Simulation summary

dissociative attachment process e + TeOBr2 → Br⁻ + TeOBr in the gas phase by ωB97M-V//ωB97X-D3(BJ) (remark: not checked against measurements) -> thermochemical onset at 0 K -1.29 eV
dissociative electron attachment to gas-phase NI3 giving NI2⁻ (a weakly bound complex of fragments) + I by ωB97M-V//ωB97X-D3(BJ) (remark: not checked against measurements) -> thermochemical onset at 0 K -1.46 eV
gas-phase electron-impact dissociative ionization e + TiOF2 → TiOF⁺ + F + 2e by ωB97M-V//ωB97X-D3(BJ) (remark: not checked against measurements) -> thermochemical onset at 0 K 14.15 eV
H2O⁺ + InCl3 + 2e⁻ fragmentation channel of gas-phase InCl3(OH2) under electron impact by r²SCAN-D4//ωB97X-D3(BJ) (remark: not checked against measurements) -> thermochemical onset at 0 K 13.18 eV